Calculated properties

r²SCAN run on hexagonal intermetallic Y2PtAl3 (space group P6_3/mmc) finished: real permittivity ε′ at 633 nm = 7.7, optical dielectric constant (imaginary part, 633 nm) = 20
r²SCAN run on orthorhombic intermetallic Ti3Zn2Ga2 (space group Cmmm) finished: avg. Bader charge (Ti) = 1.02 e, avg. Bader charge (Zn) = -0.61 e, avg. Bader charge (Ga) = -0.92 e
r²SCAN run on NbRuPtZn (space group I-4m2) finished: bare Drude plasma energy = 5.05 eV, smallest eigenvalue of the unscreened plasma frequency tensor = 3.05 eV, lowest plasmon energy = 14.06 eV, absorptance averaged over the solar spectrum in the opaque limit = 42 %, T_lum (film thickness 10 nm) = 14 %, hyperbolic spectral bandwidth Δ(ħω) = 0.55 eV
r²SCAN run on tetragonal intermetallic Ba2Ag4Zn3In (space group P-4m2) finished: elastic modulus c11 = 74.7 GPa, elastic modulus c12 = 29.4 GPa, elastic modulus c13 = 47.0 GPa, elastic modulus c33 = 60.3 GPa, elastic modulus c44 = 18.5 GPa, elastic modulus c66 = 3.0 GPa
r²SCAN run on monoclinic BaSr(CO3)2 (space group C2/c) finished: V_zz(Ba) = -2.84 ×10²¹ V/m², EFG asymmetry parameter η at the Ba site = 0.94, magnitude of C_Q(Ba) = 16.2 MHz, maximum barium nuclear quadrupole resonance (NQR) frequency = 9.23 MHz, V_zz(Sr) = -2.08 ×10²¹ V/m², EFG asymmetry parameter η at the Sr site = 0.26
HSE06+SOC run on hexagonal lead selenide (PbSe) (space group P6_3mc) finished: largest principal hole effective mass = 0.077 m_e, valence band DOS mass = 0.18 m_e, 300 K effective density of valence-band states N_V = 1.9e+18 cm⁻³; vs lab value: PbSe (Fm-3m): hole mass = 0.34 m_e (weighted average)
r²SCAN run on hexagonal intermetallic Y2Ru3Al (space group P6_3/mmc), 99Ru Mössbauer parameters finished: Ru IS vs. Ru metal = 0.02 mm/s, Ru quadrupole interaction eQV_zz = -0.48 mm/s, V_zz(Ru) = -6.14 ×10²¹ V/m², EFG asymmetry parameter η at the Ru site = 0.80
r2SCAN shifted to the HSE06 gap run on cubic zirconium platinum germanide (ZrPtGe) (space group F-43m) finished: refractive index extrapolated to infinite wavelength = 3.86, high-frequency relative permittivity = 14.9, real refractive index (589 nm) = 4.68, photon energy hν at the 1 per micron onset of direct absorption = 2.46 eV, computed absorption onset energy minus bandgap = 0.89 eV, photon energy hν at the 10 per micron onset of direct absorption = 2.55 eV
r²SCAN run on cubic lanthanum rhodium fluoride (LaRhF6) (space group Fm-3m) finished: computed smallest direct band-gap energy E_g,dir = 2.51 eV
r2SCAN+U run on monoclinic sodium iron oxide (Na3FeO3) (space group Cc) finished: formation energy relative to the convex hull = 7 meV/atom, ρ_calc = 3.00 g/cc
r2SCAN+rVV10 run on triclinic C15H9F5N2O (space group P-1) finished: avg. Bader charge (C) = 0.36 e, avg. Bader charge (H) = 0.07 e, avg. Bader charge (O) = -1.16 e, avg. Bader charge (N) = -0.81 e, avg. Bader charge (F) = -0.67 e
r²SCAN run on monoclinic calcium yttrium scandium selenide (Ca2YScSe4) (space group P2/m) finished: closest Sc–Se contact distance = 2.81 Å, closest Y–Se contact distance = 2.87 Å, closest Ca–Se contact distance = 2.89 Å
r²SCAN run on tetragonal intermetallic Pt2MnIn (space group I4/mmm) finished: computed bandgap energy = 0.0 eV
r2SCAN+rVV10 run on monoclinic KAgSbSe3 (space group P2_1/m) finished: bare Drude plasma energy = 1.68 eV, smallest eigenvalue of the unscreened plasma frequency tensor = 0.95 eV, lowest plasmon energy = 14.26 eV, absorptance averaged over the solar spectrum in the opaque limit = 71 %, T_lum (film thickness 10 nm) = 68 %, hyperbolic spectral bandwidth Δ(ħω) = 0.14 eV
r²SCAN run on LaYNi2Al4 (space group Amm2) finished: volume-normalized absorption cross section of a small nanosphere in water (400–700 nm) = 17 μm²/μm³, volume-normalized absorption cross section of a small nanosphere in water (700–1350 nm) = 5.0 μm²/μm³
r2SCAN+rVV10 run on rhombohedral aluminum tin antimonide (AlSn4Sb5) (space group R3m) finished: m_e* in the ab plane = 0.39 m_e, effective electron mass in the c direction = 1.6 m_e
r²SCAN run on orthorhombic intermetallic YMg5Pd2 (space group Immm) finished: hyperbolic spectral bandwidth Δ(ħω) = 0.00 eV, absorptive part ε_2 of the interband dielectric function averaged from 800 to 2500 nm = 42
r2SCAN+rVV10 run on triclinic InAsSe3S (space group P1) finished: elastic modulus c24 = -1.0 GPa, elastic modulus c25 = -0.1 GPa, elastic modulus c26 = 1.6 GPa, elastic modulus c34 = 2.0 GPa, elastic modulus c35 = -1.9 GPa, elastic modulus c36 = -0.5 GPa
r2SCAN+rVV10 shifted to the HSE06 gap run on C6H4S4 (space group P21/c) finished: n_b(589 nm) = 1.89, refractive index for 589 nm light polarised at an angle of 19° to the a-axis = 2.36, refractive index (589 nm, 57° from c) = 2.43
r²SCAN run on monoclinic intermetallic La3Co2Zn4 (space group C2/m) finished: plasma energy ħω_p = 2.48 eV, rms electron group velocity at E_F = 3.10 ×10⁵ m/s, product of resistivity and mean free path = 26.5 ×10⁻¹⁶ Ω m², minimum plasma frequency = 2.03 eV, ω_p,max = 2.82 eV, ρλ along the most favorable axis = 21.8 ×10⁻¹⁶ Ω m²
r²SCAN run on orthorhombic intermetallic Sr6MgZn2 (space group Immm) finished: formation energy per atom = -0.1 eV/atom
HSE06 run on monoclinic Ba5AsI5 (space group C2/m) finished: computed bandgap energy = 0.0 eV
r2SCAN shifted to the HSE06 gap run on orthorhombic cesium uranium fluoride (Cs2UF8) (space group Imm2) finished: refractive index n_a at 589 nm = 1.65, n_b(589 nm) = 1.67, refractive index along the c axis at 589 nm = 1.62
r²SCAN run on orthorhombic intermetallic Sr2Pt4Zn5 (space group Fmmm) finished: ε″ (interband, 3 eV) = 7.7, ε″ (interband, 5 eV) = 5.1